Computed values

Formula & Case & Theory & Remark & Shortest bond length Ru-O [Å] & Longest bond length Ru-O [Å] & Height above the adsorbate-free surface's top heavy atom [Å] \\
\hline
fluorinated monoclinic HfO2(001), with 7.6 bridging F per nm² & Ru atom (bonded to 4 O) of intact adsorbed RuO4, coverage 0.95 per nm² & r2SCAN+rVV10 & one of several forms of this termination; the surface is metastable, as it has a lower form & 1.67 & 1.71 & 2.3 \\